DFT results

We ran r2SCAN+rVV10 with independent particles and HSE06's gap, at long wavelengths on Cs<sub>2</sub>Ge<sub>2</sub>Se<sub>5</sub> (space group C2/c) and found that its long-wave birefringence by independent particles is 0.032 and its long-wave refractive index by independent particles is 2.21.

We ran r2SCAN+rVV10 with independent particles and HSE06's gap, at long wavelengths on Li<sub>11</sub>Ta<sub>3</sub>O<sub>9</sub>F<sub>4</sub> (space group Cm) and found that its long-wave birefringence by independent particles is 0.305 and its long-wave refractive index by independent particles is 1.99.

We ran r2SCAN+rVV10 with independent particles and HSE06's gap, at long wavelengths on ScGa2Cl4F (space group P4/mmm) and found that its long-wave birefringence by independent particles is 0.035 and its long-wave refractive index by independent particles is 2.01.

We ran r2SCAN+rVV10 with independent particles and r2SCAN+rVV10's gap, at long wavelengths on NaSnAs (space group P6<sub>3</sub>mc) and found that its long-wave birefringence by independent particles is 0.457 and its long-wave refractive index by independent particles is 3.32.

When In<sub>3</sub>PO<sub>4</sub> (space group P1) is calculated with r2SCAN with independent particles and G0W0's gap, at long wavelengths, the long-wave birefringence by independent particles is 1.533 and the long-wave refractive index by independent particles is 2.94.

When InSnBr<sub>3</sub> (space group Cmcm) is calculated with r2SCAN+rVV10 with independent particles and HSE06's gap, at long wavelengths, the long-wave birefringence by independent particles is 0.101 and the long-wave refractive index by independent particles is 2.46.

When NaCuCO<sub>3</sub> (space group Ibca) is calculated with r2SCAN+rVV10 with independent particles and HSE06's gap, at long wavelengths, the long-wave birefringence by independent particles is 0.109 and the long-wave refractive index by independent particles is 1.89.

When BaAg<sub>2</sub>GeSe<sub>4</sub> (space group I222) is calculated with r2SCAN+rVV10 with independent particles and HSE06's gap, at long wavelengths, the long-wave birefringence by independent particles is 0.188 and the long-wave refractive index by independent particles is 2.64.

When Hg<sub>6</sub>TaTe<sub>4</sub>F<sub>9</sub> (space group R3) is calculated with r2SCAN with independent particles and HSE06's gap, at long wavelengths, the long-wave birefringence by independent particles is 0.009 and the long-wave refractive index by independent particles is 1.99.

We ran r2SCAN with independent particles and G0W0's gap, at long wavelengths on Te<sub>2</sub>Se (space group C2) and found that its long-wave birefringence by independent particles is 0.958 and its long-wave refractive index by independent particles is 4.61.

We ran r2SCAN+rVV10 with independent particles and HSE06's gap, at long wavelengths on ZnP5S3 (space group P-1) and found that its long-wave birefringence by independent particles is 0.609 and its long-wave refractive index by independent particles is 2.75.

We ran r2SCAN with independent particles and HSE06's gap, at long wavelengths on SnWO4 (space group C2/c) and found that its long-wave birefringence by independent particles is 0.163 and its long-wave refractive index by independent particles is 2.25.